In the lab, CaCl2 (Pnnm) shows a band gap of 10.5 eV (single crystal, XPS and quantum yield). CaCl₂ (Fm3̄m) was studied in HSE06@PBE, where its computed Eg (direct) equals 6.413 eV. InB₅P₂Sb₄ (P3m1) (fixed InB₅As₂Sb₄ cell) was studied in MS2, where its density of states within about 0.4 eV of the Fermi energy equals 0.061 states/eV per atom. Experiment gives Na0.5Bi0.5TiO3 (alloy, R3c) an optical gap of 3.03 eV (ceramic, UV-visible). Within GW (G0W0 from PBE), NaBiTi₂O₆ (P4mm) is found to have a computed Eg (direct) of 4.159 eV. Within PBEsol+SOC, Hf₆C₅ (C2/m) (remark: doubtful: it includes the strain energy of another functional's geometry) is found to have a ΔEf of -0.98 eV per atom. SrCd₃O₄ (Pm3̄m) was studied in PBE, where its longitudinal acoustic velocity (polycrystalline average) equals 5.046 km/s, its isotropic aggregate VS equals 2.701 km/s and its θD from the mean sound velocity equals 368.1 K. Within PBE, tetragonal ZrO₂ (-1.5% axial strain in the [110] direction) is found to have a strain energy per atom of 3.284 meV/atom and a uniaxial stress (tension positive) of -5.968 GPa. Cd3S2Se (Cm) (-1.5% biaxial strain in the (100) plane) was studied in LDA, where its computed bandgap energy equals 0.65 eV. Within revPBE, CrMoC2 (P4/mmm) is found to have a single-crystal elastic constant C12 of 214.6 GPa, a single-crystal elastic constant C13 of 120.5 GPa, a single-crystal elastic constant C33 of 654.5 GPa, a single-crystal elastic constant C44 of 109.4 GPa and a highest spin magnetic moment among all atomic sites of 1.789 μ_B. Within SCAN, CuInSn₂P₄ (I4̄) (+2.4% axial strain in the [001] direction) is found to have a computed Eg (direct) of 0.369 eV. Within PBEsol, Ba2LaNbO6 (C2/m) is found to have a ρ of 6.332 g/cc, an average nearest-neighbor distance of 2.167 Å, an a-axis lattice constant of 10.43 Å, a b-axis length of 6.037 Å, a unit cell dimension c of 6.130 Å and a conventional unit-cell parameter β of 125.0 degrees. Within SevenNet-l3i5+D3(BJ) (machine-learned potential), Mo₄SSe₆Te (Pm) (remark: without LO-TO splitting) is found to have an ω_max(Γ) of 387 cm-1. Ti₂SiGe (C2/m) (-3.6% (001) biaxial strain) was studied in PBEsol, where its density of states within about 0.2 eV of the Fermi energy equals 0.490 states/eV per atom, its Fermi velocity averaged over the Fermi surface equals 3.497 10⁵ m/s, its strain energy per atom equals 27.02 meV/atom and its average in-plane stress (tensile positive) equals -8.626 GPa.